DFT results

Mg3Au3Ga2 (C2/m) by DFT-r2SCAN -> main component Vzz of the EFG tensor at Ga -6.76 ×10²¹ V/m², ηQ(Ga) 0.38, absolute value of eQV_zz/h at the gallium nucleus 27.9 MHz, highest ν_NQR(Ga) 14.3 MHz
HgInZrI6 (P312) by r2SCAN+rVV10 -> energy above the convex hull 105 meV/atom, cohesive energy Ec 2.69 eV per atom, density 4.89 g/cm³, E_form (SOC) -0.662 eV per atom
Na2CaHgSb2 (Pmc21) by r2SCAN+rVV10 shifted to the HSE06 gap -> refractive index n along [100] at λ = 589 nm 3.98, refractive index nb at 589 nm 4.42, index of refraction for c-polarized light (589 nm) 4.58
tetrafluorophosphorane (PHF4) (P21/c) by r2SCAN+rVV10 -> hole effective mass at 9° from the a axis 1.9 m0, hole effective mass along the b axis 2.6 m0, mh* (9° from c*) 23 m0
Mg2Pd4SnSb (R-3m) by DFT-r2SCAN -> L* value 62, a* value -1, b* -15, metric chroma C*ab 15
cesium silver bismuth iodide double perovskite by r2SCAN+rVV10 -> Ag–I nearest-neighbor distance 2.95 Å, Bi–I nearest-neighbor distance 3.05 Å, Cs–I nearest-neighbor distance 4.25 Å
CdAlSbS (R3m) by r2SCAN+rVV10 -> in-plane electron effective mass m*ab 0.21 m0, electron effective mass along the c axis 0.14 m0
BiAuTe2 (R-3m) by r2SCAN+rVV10 -> volume per atom 28.1 Å^3/atom